{"compound": "the gas-phase dissociation BMe2(acac)⁺ → BMe2⁺ + acac", "system": "acac: acetylacetonato", "method": "ωB97M-V//ωB97X-D3(BJ)", "remark": "not checked against measurements", "dissociation energy at 0 K [eV]": 3.52}
{"compound": "gas-phase dissociation Si(NMe2)3(OH)⁺ → Si(NMe2)2(OH) + NMe2⁺ (rearranged)", "method": "ωB97M-V//ωB97X-D3(BJ)", "remark": "not checked against measurements", "dissociation energy at 0 K [eV]": 2.78}